Simulation summary

TASK run on BaAl2Se4 (Ama2) finished: mean electron mass = 0.58 electron masses
GGA-PBEsol run on CaCdC2N4 (R-3m), 1 + 1 superlattice (remark: doubtful) finished: mean electron mass = 0.68 electron masses
PBEsol+U+D3 run on AgLiO4S (I-4) finished: mean electron mass = 0.63 electron masses
HSE06 hybrid DFT run on Ca5Se4Te (Immm) (remark: doubtful) finished: mean electron mass = 0.37 electron masses
GGA-PBEsol run on magnesium aluminum selenide Mg3Al2Se6 (R3) finished: mean electron mass = 0.22 electron masses
r2SCAN meta-GGA run on Cd5OSe4 (I-4m2) finished: mean electron mass = 0.08 electron masses
GGA-PBEsol run on Ag3WO3F3 (R3) finished: mean electron mass = 0.64 electron masses
HSE06 hybrid DFT run on Ba4BiO10Sb3 (P1) finished: mean electron mass = 1.01 electron masses